First-principles data

At the ωB97M-V//r2SCAN+rVV10 level, the etch step (*Si)2(*SiH)Si(OH) + HF(g) + HF(g) → (*Si)2(*SiH)SiF + HF(g) + H2O(g) (HF replacing OH, with a second HF as the proton's relay) on Si(100)-(2×1), with one OH and one H on each dimer, and every OH on the same side of the row (1.18 nm² cell) (remark: not checked against measurements) shows a pre-reaction coadsorption energy of both molecules, negative when bound of -1.03 eV, a ΔE (separated reactants → separated products) of -0.33 eV, an E(adsorbed products) − E(separated reactants) of -1.18 eV and an energy to desorb both gaseous products of 0.85 eV. At the B3LYP-D4/C-PCM level, aqueous hydrolysis of the silicon–nitrogen bond by H2O in silicon nitride modeled as the Si(NH$_2$)$_3$-NHSiH$_3$ cluster (associative reaction in pure water with 3 more waters included explicitly) (remark: this method missed its lab check; ωB97M-V's Si-N barriers are far below those from measured etch rates) shows a ΔG at 25 °C from the lower to the upper of the two points defining the ωB97M-V barrier of 72.5 kJ/mol. According to PBEsol, Bi-substituted anatase TiO$_2$ with 2 Bi on the Ti sublattice and 1 vacancy on the O sublattice per 12 f.u. (lowest in energy of the arrangements tried, cell shape and volume relaxed, space group P1, parent anatase cell axes with a ≤ b) (remark: not checked against measurements; the anatase cell is partly reconstructed) has a unit cell parameter a of 3.539 angstrom, a b-axis lattice constant of 3.667 angstrom, a unit-cell dimension c of 11.277 angstrom, a formula-unit volume of 36.47 Å³ and a maximum lattice angle deviation from 90° of 4.5 degrees. At the r²SCAN level, a (Si2Ga)≡N• dangling bond near the Si$_3$N$_4$/polar Al$_{0.25}$Ga$_{0.75}$N interfaces (1.5 Å into the amorphous Si3N4 from interface 1, the metal face, (0001), of Al0.25Ga0.75N against Si3N4, total charge 0, reaction: N• + H2 → N-H + H) (remark: one path at one site in one model; the released atom ends up bonded, not free; more than one step, with one saddle converged; not checked against measurements) shows a reverse activation energy of 2.32 eV. At the RPBE//rev-vdW-DF2 level, the reaction TaBr5* → TaBr4* + Br* on Si-terminated TaSi2(10-12) (remark: this method puts whole depositions too far uphill) shows an energy change of the surface reaction, each species adsorbed on its own of -0.85 eV. At the B3LYP-D4/C-PCM with no outer waters level, aqueous [MoOF3(OH)(H2O)] (distorted octahedral, singlet) shows a highest harmonic vibrational frequency of 3819 cm-1. According to CCSD(T)-corrected RPA+rSE//r2SCAN+rVV10, H2S adsorbed on amorphous SiO2 with 4.1 Si-CH3 per nm² (coverage 0.69 per nm², intact) (remark: not checked against measurements; one small patch, and a learned potential made the glass) has an energy of adsorption, negative when adsorption is favorable of -0.34 eV. According to ωB97M-V//r2SCAN+rVV10, the reaction O-H* + Mo(MeCp)(CO)2(NO) → O-Mo(CO)2(NO)* + MeCpH (Mo(MeCp)(CO)2(NO) = dicarbonyl(methylcyclopentadienyl)(nitrosyl)molybdenum) on amorphous Al$_2$O$_3$ with 7.2×10¹⁴ OH/cm² (A = 1.11 nm² per cell) (remark: not checked against measurements; one patch of a glass that a learned potential made; the slab has a lower form) has a reaction energy from the separated reactants to the adsorbed products of 0.23 eV, a reaction energy between isolated reactants and isolated products of 1.04 eV, a reaction energy from the separated reactants to the separated products, with the surface annealed of 0.68 eV and a ΔE$_{des}$ (gaseous product) of 0.81 eV. According to RPBE, a single adatom of Ti at a step of type A (square microfacet) on Ru(0001) has an adatom energy at the step bottom relative to the terrace of -0.891 eV. At the HSE06 on r2SCAN+rVV10 geometries level, the 180° DW on (100) in tetragonal BaTiO$_3$ (with a and b clamped to SrTiO3) (remark: not checked against measurements; may not be converged with the cell's length) shows a ΔE‡ for a one-step displacement of the whole domain wall, per wall area of 108.0 mJ/m². According to optB88-vdW//rev-vdW-DF2, atomic C on the mixed Hf/N-terminated HfN(100) surface (remark: the same calculation in rev-vdW-DF2 missed its lab check; the program warned about an electronic state) has an E$_{form}$ using CH$_4$ gas and H$_2$ gas as references of 2.59 eV. According to r2SCAN+rVV10//rev-vdW-DF2, the reaction MoO2Br2* + Si* → MoO2Br* + SiBr* on Si-terminated tetragonal MoSi2(112) precovered with 12.1 O per nm² (in-plane cell area 1.24 nm²) (remark: the same calculation in rev-vdW-DF2 missed its lab check on clean surfaces' barriers; the surface itself rearranges; the layer has a lower arrangement that the search missed; the barrier may be too high, as the path starts above the reactants' lowest state; the saddle has no imaginary mode on a rigid slab; the layer rearranges into a higher form than its reference, and a lower one may exist; may include a further rebuilding of the surface) has a reverse E$_a$ relative to isolated adsorbed products of 2.35 eV. At the DD-PBE0 on HSE06 geometries level, N on O's site next to a vacancy of O in monoclinic HfO2 (space group P21/c) (charge 0, spin 1/2, on the O site with 4 Hf at a mean 2.20 Å and the O site with 3 Hf at a mean 2.08 Å, about C1 symmetry, nucleus: O with 4 Hf at 2.15 to 2.28 Å, 6.05 Å from the atom with the most spin) shows a ¹⁷O hyperfine coupling (A$_{xx}$ + A$_{yy}$ + A$_{zz}$)/3 of -9.57 MHz, a ¹⁷O anisotropic hfi parameter (A∥ − a)/2 of -1.05 MHz, a quadrupolar coupling constant χ of oxygen-17 of -0.97 MHz and a local spin population from Voronoi analysis of 0.008 electrons. According to PBE0-D3(BJ)//ωB97X-D3(BJ), the gas-phase dissociative electron attachment e⁻ + AlCl(OEt) → AlCl⁻ + OEt (remark: not checked against measurements; a structure keeps a stray imaginary mode) has a 0 K thermochemical limit for the reaction of 2.46 eV. At the DD-r2SCAN + one-dimensional multiphonon theory with HSE06 coupling level, a vacancy on the silicon sublattice next to fluorine incorporated on the carbon sublattice in 4H-SiC (h site of Si, k site of C, net magnetization 2 μB in the +1 charge state and 1 μB in the 0 charge state, 0 charge state in a metastable structure) (remark: other routes probably dominate; such values missed their lab check badly, and real capture can be far faster) shows a hole capture cross section by direct multiphonon emission at room temperature for the defect in charge state 0 of 1.7e-24 cm². At the r2SCAN+rVV10 level, Co (space group P6$_3$/mmc) shows an atomisation energy per atom of 4.89 eV/atom. Measurements on Co (hcp, P63/mmc) find a cohesive energy of 4.39 eV per atom. According to PBEsol ΔSCF on r2SCAN+rVV10 geometries, an O atom (bonded to Re; one of 3 alike) of gaseous methyltrioxorhenium (ReO3Me) (one molecule in free space) (remark: its lab check passed, but lacked some of these elements) has an O 1s BE (vs. E$_{vac}$, one-point calibration to experiment) of 538.37 eV and an E$_B$(O 1s) − E$_B$(O 1s of O bonded to 2 H in gas-phase H$_2$O) of -1.53 eV. At the LDA level, Ba-substituted polar orthorhombic Hf$_{0.5}$Zr$_{0.5}$O$_2$ with Ba on 3.12% of cation sites and 1.56% of the O sites vacant to compensate it (biaxially strained (0%) (001) film, one Zr$_{16}$Hf$_{15}$BaO$_{63}$ special quasi-random supercell, monodomain state, direction 1 the long axis and direction 3 the polar axis, with P measured from fluorite) (remark: not checked against measurements) shows a piezoelectric coefficient e$_{33}$ of -1.65 C/m², a piezoelectric coefficient e$_{31}$ of -1.19 C/m², a piezoelectric coefficient e$_{32}$ of -1.69 C/m², a piezoelectric coefficient e$_{15}$ of -0.17 C/m² and a piezoelectric coefficient e$_{24}$ of 0.66 C/m². At the r2SCAN+rVV10 level, (Zn, Si)-codoped w-AlN with Zn on 8.33% and Si on 8.33% of cation sites ((0001) film, biaxial strain ε = +1%, one quasi-random cation arrangement in an Al$_{40}$Zn$_4$Si$_4$N$_{48}$ cell) shows a mean Born effective charge of N, ⊥ c of -2.54 e and an average Born effective charge of N along the c axis of -2.70 e. According to r2SCAN+rVV10, one NH3 molecule in amorphous Si4O5N2 (at one cell's lowest site, centred 2.41 Å from the nearest atom of the undisturbed glass, closest contact H to O 1.53 Å) (remark: not checked against measurements; a learned potential made the glass; bonds of the glass change) has an energy of solution from the gas phase (negative if energetically favourable) of -1.21 eV and a ZPE correction to the solution energy of 0.16 eV. At the transition-state theory on rev-vdW-DF2//r2SCAN+rVV10 (no better than guessing on published processes) level, the initial uptake of (ethylcyclopentadienyl)(pyrrolyl)ruthenium with no inhibitor on native copper oxide, modeled as Cu$_2$O(100) with 5.6 bridging OH groups per nm², versus amorphous SiO$_2$ with 4.1 OH groups per nm² (precursor gas at 10 Pa) (remark: this method missed its lab check on sticking probabilities; first steps on ideal surfaces, not a film's selectivity; one patch of a glass that a learned potential made; the limits are for a further step that takes 1 s or no time; the slab has a lower form; this approach missed its lab check on selectivity; uptake on SiO2 is rough; uptake on oxidised Cu may be too high) shows a lower bound on log₁₀(r_Cu,ox/r_SiO$_2$) for oxidized Cu at 150 °C of -10.1 and a log10 of the oxidized-Cu/SiO$_2$ uptake rate ratio, upper limit, at 150 °C of -3.2. According to r2SCAN+rVV10, the etch step (*Ge)Ge(OH)3 + H2O(g) + H2O(g) → *GeH + Ge(OH)4(g) + H2O(g) (H2O breaking the last Ge-Ge back bond, with a second H2O as the proton's relay; once the site has reacted with 2 H2O) on Si$_{0.5}$Ge$_{0.5}$(100) (2×1) reconstruction with one H on each atom of the dimers (surface area of 1.22 nm² per cell) (remark: one random arrangement of the alloy) has a ZPE(TS) − ZPE(adsorbed state) of -0.03 eV, a zero-point energy correction to the transition-state energy, relative to the separated reactants of 0.18 eV, a ZPE correction to ΔE$_{coads}$ of both molecules before reaction of 0.21 eV and a reaction ZPE change, ΔZPE_rxn (separated products minus separated reactants) of -0.03 eV. According to r²SCAN, O-deficient, Al-doped monoclinic ZrO$_2$ (P21/c), 12.5% of cation sites holding Al and 3.12% of O sites empty for charge neutrality (unstressed, disorder represented by a single Zr$_{28}$Al$_4$O$_{62}$ quasirandom cell) (remark: not checked against measurements; the polar phase is strongly distorted) has a ΔE vs. Pca2_1 of -23.7 meV per formula unit. According to rev-vdW-DF2, a 4-layer stack of BN in Ab Bc Ab Ba stacking (stacking order: bottom → top, anions: uppercase) (remark: not checked against measurements) has an in-plane lattice parameter a constrained to the monolayer value of 2.509 angstrom, an interlayer binding energy E$_b$ per interface of 21.10 meV/Å^2, a Δφ (electrostatic potential in vacuum, above minus below) of -4.1 mV and an out-of-plane 2D polarisation (positive upwards) of -0.036 pC/m. At the r2SCAN-D4/SMD//B3LYP-D4 level, the aqueous reaction Si(NHSiH$_3$)$_2$(OH)-NHSiH$_3$ + OH⁻ (Si–N scission, SiN_x cluster model) (plus 3 explicit H2O, etchant conc. 1 M, proceeding associatively on a path other than the lowest found) (remark: this method missed its lab check; ωB97M-V's Si-N barriers are far below those from measured etch rates) shows a Gibbs free energy barrier at 25 °C (largest rise from the reactants or any preceding minimum) of 56.0 kJ/mol. At the RPBE + transition-state theory with r2SCAN vibrations level, a vacancy on the silicon sublattice in PdSi (space group Pnma) (remark: the same calculation in r2SCAN missed its lab check on diffusion in compounds) shows a log₁₀ of the defect's own diffusivity parallel to a (cm²/s, not multiplied by defect concentration) at 300 °C of -10.2. At the transition-state theory with Eckart tunneling on r2SCAN-D4//ωB97X-D3(BJ) level, the insertion MoO$_2$Br$_2$(g) + SiH$_2$(g) → MoO$_2$(SiH$_2$Br)Br(g) (remark: the same calculation in ωB97M-V missed its lab check on rates; in ωB97M-V at 300 °C it's limited by collisions, so only an upper bound; overstated, as the saddle lies below the reactants; may be far slower at low pressure) shows a log₁₀ of the second-order rate constant (cm³ molecule⁻¹ s⁻¹) in the infinite-pressure limit at 100 °C of -9.4, a log₁₀ of the second-order rate constant (cm³ molecule⁻¹ s⁻¹) in the infinite-pressure limit at 200 °C of -9.3, a log₁₀ of the second-order rate constant (cm³ molecule⁻¹ s⁻¹) in the infinite-pressure limit at 300 °C of -9.3 and a log₁₀ of the second-order rate constant (cm³ molecule⁻¹ s⁻¹) in the infinite-pressure limit at 400 °C of -9.2. According to r2SCAN+rVV10, initially clean m-ZrO$_2$($\bar{1}$11) after O → 2 F exchange at 1.5 O sites per nm² (surface area of 1.33 nm² per cell) has a valence band maximum of the slab relative to vacuum of -6.98 eV and a vacuum-aligned CBM energy of the slab of -2.88 eV. At the LC-ωPBE-D3(BJ)/SMD//B3LYP-D4 level, H$_2$SO$_4$-induced splitting of Ge(OH)$_3$-OGe(OH)$_3$ (GeO$_2$ model cluster) at its Ge–O bond under aqueous conditions (associative mechanism, 3 additional explicit waters, preformed etchant complex at 1 mol/L) (remark: this method missed its lab check) shows a Gibbs free energy barrier at 25 °C (largest rise from the reactants or any preceding minimum) of 39.5 kJ/mol and a lg(k/s⁻¹) per bond from Eyring theory at 25 °C and c(preassociated etchant) = 1 mol/L of 5.9. At the ωB97M-V//ωB97X-D3(BJ) level, gaseous Mo(CO)(CNMe) (name: carbonyl(methyl isocyanide)molybdenum) (remark: a ground state's spin is unsure) shows an E$_{el}$(quintet) − E$_{el}$(triplet) of 0.13 eV. According to PBEsol on r2SCAN geometries, interstitial Zn in amorphous Ta$_4$N$_5$ (geometry-optimized from the largest cavities, site average) (remark: not checked against measurements; a learned potential made the glass; the glass settled further at some sites) has a solution energy with respect to elemental bulk Zn of 0.86 eV. At the ωB97X-D3(BJ) level, gaseous ZnCl(O2CH)⁺ (doublet, rearranged, cation of: chloro(formato)zinc) shows a zero-point energy of 0.628 eV, a smallest harmonic wavenumber of 54 cm-1 and a highest harmonic vibrational frequency of 3018 cm-1.